{"formula": "the reaction COOH* → CO* + OH* on Ru(10-11)", "xc": "harmonic transition-state theory on RPBE//rev-vdW-DF2", "log10(k1/s⁻¹), forward step, T = 200 °C": 10.5, "log10(k1/s⁻¹), forward step, T = 300 °C": 11.1, "log10(k1/s⁻¹), forward step, T = 400 °C": 11.6, "300 °C reverse rate constant per site at unit coverages, log10(k/s⁻¹)": 1.2}